When a neutral H interstitial in hexagonal ordered Hf0.5Zr0.5N (space group P-6m2) (pure-element reservoirs, 36-atom supercell) is calculated with PET-MAD-S 1.6 (machine-learned potential), the energy of formation is 0.56 eV.
When Sb substituting for Te (next to 3 W) in WHfS2Te2 (space group P3m1) (1 in 8) is calculated with rVV10, the a is 3.547 angstrom, the cell parameter along the c axis is 13.36 angstrom, the mean distance between the dopant and its 3 nearest neighbours is 2.836 angstrom and the relative variation of the volume per atom is 0.251 %.
We ran DFT-LDA on the (1 1 1) surface of L12 Fe3Ni (d_slab = 4.0 Å) and found that its workfunction is 4.72 eV.
We ran SevenNet-0 (machine-learned potential) on YSc4Al2N7 (space group Cm) and found that its heat of formation is -1.63 eV per atom.
We ran r²SCAN on the (10-10) surface of 4H-silicon carbide (H-capped slab of thickness 8.0 Å) and found that its CBM depth below vacuum is 2.07 eV.
When S-site As in B1 magnesium sulphide (1/27 substitution) is calculated with r²SCAN, the a is 5.217 angstrom, the mean distance between the dopant and its 6 nearest neighbours is 2.665 angstrom and the relative variation of the volume per atom is 0.783 %.
When orthorhombic ordered Nb0.5Ta0.5Si (space group Pmm2) is calculated with PW91, the near-Fermi-level density of states (DOS, window half-width ≈ 0.4 eV) is 0.406 states/eV per atom.
We ran MACE-MPA-0 (machine-learned potential) on S substituting for As in GaAs (space group I-4m2) (under -3% of biaxial strain in the (001) plane, 1 in 16) and found that its energy of substitution is -0.25 eV.
We ran HSEsol on a free-standing 2D crystal of Ge1 O4 Pb1 Zn2 (remark: doubtful) and found that its ionisation energy is 5.09 eV.
When monoclinic ordered In0.6Al0.4As0.8Sb0.2 (space group Cm) is calculated with HSE06+D3(BJ), the calculated minimum direct band gap is 1.173 eV.
When orthorhombic ordered Sn0.5Si0.5O2 (space group Cmmm) is calculated with rigid-ion Morse (force field), the cell volume per atom is 10.1 Å^3/atom.
We ran PET-OMat-S (machine-learned potential) on AlIn3P4 (space group P-43m) and found that its polycrystalline shear wave velocity is 2.874 km s⁻¹ and its elastic Debye temperature θD is 326.5 K.
We ran GGA-PBEsol on the (010) surface of InI (space group Cmcm) (6.2 Å film) and found that its E_surf is 0.14 J m-2.
We ran GGA-PBE on BaSrMoO4 (space group I4mm) and found that its near-Fermi-level density of states (DOS, window half-width ≈ 0.4 eV) is 0.387 states/eV per atom.
We ran DFT-LDA on the (10-10) surface of alpha-titanium (space group P6_3/mmc) (d_slab = 20.1 Å) and found that its near-Fermi-level density of states (DOS, window half-width ≈ 0.2 eV) is 1.331 states/eV per atom.
We ran Buckingham (force field) on the (0 1 0) surface of brookite titania (space group Pbca) (d_slab = 9.2 Å) and found that its E_surf is 2.17 J m-2. When TiO2 (brookite, Pbca) is measured, the mean surface energy is 1 J/m² (calorimetry).